Computed values

r2SCANh run on CaZn15Si16As16P16 (space group C2) finished: formation energy = -0.35 eV/atom
DFT (r2SCAN) run on SrCa5O6 (space group C2/m) finished: formation energy = -3.17 eV/atom
r2SCAN+rVV10 run on SiNF (space group Pmn21) finished: formation energy = -2.21 eV/atom
DFT (r2SCAN) run on Co12Si18H (space group Amm2), no spin finished: formation energy = -0.26 eV/atom
r2SCAN+rVV10 run on Sr9Sn3O2 (space group P-3m1) finished: formation energy = -1.36 eV/atom
r2SCAN+rVV10 run on AgAuTe4 (space group P2/c) finished: formation energy = -0.08 eV/atom
DFT (r2SCAN) run on MgTi16Fe15 (space group Fm-3m) finished: formation energy = -0.17 eV/atom
DFT (r2SCAN) run on ErPd3Zn2 (space group P63/mmc) finished: formation energy = -0.75 eV/atom